Calculated properties

compound & symmetry & system & theory & remark & result \\
\hline
Pd14SnTi & P4/mmm, no. 123 & V_Pd[0] (site 2 of 5), 32-atom cell & r²SCAN & - & average outward displacement of the defect's nearest neighbors -0.019 Å; greatest distance moved by any host atom 0.031 Å \\
Co3Cu2 & Cm & neutral Co vacancy (site 6 of 6), 30-atom cell & r²SCAN & - & average outward displacement of the defect's nearest neighbors -0.015 Å; greatest distance moved by any host atom 0.061 Å \\
PdRh2S4 & I41/amd, no. 141 & V_Rh[0], 28-atom cell & r²SCAN & - & average outward displacement of the defect's nearest neighbors 0.061 Å; greatest distance moved by any host atom 0.124 Å \\
BaCu2In & R-3m, no. 166 & V_Cu[0], 32-atom cell & r²SCAN & - & average outward displacement of the defect's nearest neighbors 0.013 Å; greatest distance moved by any host atom 0.176 Å \\
Ag2BaGeS4 & I222, no. 23 & V_S[0], 32-atom cell & r²SCAN & - & average outward displacement of the defect's nearest neighbors -0.272 Å; greatest distance moved by any host atom 0.670 Å \\
Al2B4N3P3 & C222 & neutral N vacancy (next to 2 B), 48-atom cell & r²SCAN & doubtful: a label or description may not fit the structure that was computed & average outward displacement of the defect's nearest neighbors 0.380 Å \\
Pb2SeSnTe2 & P1, no. 1 & V_Se[0] (next to 4 Pb and 2 Sn), 24-atom cell & PBEsol & - & average outward displacement of the defect's nearest neighbors -0.047 Å; greatest distance moved by any host atom 0.249 Å \\
YMnCo4 & F-43m & neutral Y vacancy, 24-atom cell & r²SCAN & - & average outward displacement of the defect's nearest neighbors -0.107 Å; greatest distance moved by any host atom 0.280 Å \\
Se3Te4Y8Zn & R-3m, no. 166 & Zn_Y[0] (next to 2 Se, 3 Te and 1 Zn), 32-atom cell & r²SCAN & - & average outward displacement of the defect's nearest neighbors 0.028 Å; greatest distance moved by any host atom 0.247 Å \\
Ti3Cr2C2N3 & R-3m & neutral N vacancy (next to 6 Ti), 40-atom cell & r²SCAN & - & average outward displacement of the defect's nearest neighbors 0.058 Å; greatest distance moved by any host atom 0.059 Å \\
MoNi4Pt & F-43m, no. 216 & Mo_Ni[0], 24-atom cell & r²SCAN & - & average outward displacement of the defect's nearest neighbors 0.028 Å; greatest distance moved by any host atom 0.053 Å \\
Ag2RaSe4Sn & I222, no. 23 & V_Ra[0], 32-atom cell & r²SCAN & - & average outward displacement of the defect's nearest neighbors 0.005 Å; greatest distance moved by any host atom 0.342 Å \\
AuGa2PdSr & Cmme, no. 67 & V_Pd[0], 30-atom cell & r²SCAN & - & average outward displacement of the defect's nearest neighbors -0.173 Å; greatest distance moved by any host atom 0.197 Å \\
Mg4Rh2Ag3 & P-3m1 & neutral Rh vacancy, 36-atom cell & r²SCAN & - & average outward displacement of the defect's nearest neighbors 0.023 Å; greatest distance moved by any host atom 0.057 Å \\
V4W3 & I4/mmm & neutral V-on-W antisite (8-fold site), 35-atom cell & r²SCAN & - & average outward displacement of the defect's nearest neighbors -0.012 Å; greatest distance moved by any host atom 0.022 Å \\
Zr2ZnN & P63/mmc & neutral Zr vacancy, 32-atom cell & r²SCAN & - & average outward displacement of the defect's nearest neighbors 0.156 Å; greatest distance moved by any host atom 0.262 Å \\
Co2CuRu & P4/mmm, no. 123 & Co_Ru[0], 32-atom cell & PBEsol & - & average outward displacement of the defect's nearest neighbors -0.035 Å; greatest distance moved by any host atom 0.040 Å \\
AlCoCu & P21/m, no. 11 & V_Co[0], 24-atom cell & r²SCAN & - & average outward displacement of the defect's nearest neighbors -0.029 Å; greatest distance moved by any host atom 0.233 Å \\
Au4Ga3ScSr2 & P-4m2, no. 115 & Sc_Ga[0] (4-fold site), 30-atom cell & r²SCAN & - & average outward displacement of the defect's nearest neighbors -0.030 Å; greatest distance moved by any host atom 0.236 Å \\
Al3ScZr12 & P4/mmm, no. 123 & V_Zr[0] (site 1 of 5), 32-atom cell & r²SCAN & - & average outward displacement of the defect's nearest neighbors 0.020 Å; greatest distance moved by any host atom 0.035 Å \\
Cl4GeMn & C2/m, no. 12 & Ge_Mn[0], 36-atom cell & r²SCAN+rVV10 & - & average outward displacement of the defect's nearest neighbors 0.113 Å; greatest distance moved by any host atom 0.295 Å \\
Ag2Cu3NiSn2 & Pm & neutral Ag vacancy (next to 2 Ag, 4 Cu, 2 Ni and 4 Sn), 32-atom cell & r²SCAN & - & average outward displacement of the defect's nearest neighbors -0.054 Å; greatest distance moved by any host atom 0.299 Å \\
Ca3Ga3PtSn2 & P31m, no. 157 & Sn_Ga[0], 27-atom cell & r²SCAN & - & average outward displacement of the defect's nearest neighbors 0.075 Å; greatest distance moved by any host atom 0.100 Å \\
Cd4HgTe6Zn & Cm, no. 8 & V_Cd[0] (site 4 of 4), 36-atom cell & r²SCAN & - & average outward displacement of the defect's nearest neighbors -0.221 Å; greatest distance moved by any host atom 0.306 Å \\